First-principles data

compound & symmetry & case & method & result \\
\hline
monoclinic Al2TaNbO8 & Cm, #8 & V_O (q = 0) (site 7 of 8), 36 atoms/cell & hybrid DFT (HSE06) & calculated largest energy gap near the Fermi level 3.385 eV; calculated ε(lowest unoccupied) − ε(highest occupied) 1.819 eV \\
SrPtCuAl5 & Imm2 & (010) surface, 7.3 Å film & DFT (r2SCAN) & avg. NN distance rNN 2.541 Å; distance between the top and bottom atomic planes of the slab 6.085 Å; shortest interatomic distance 2.334 Å \\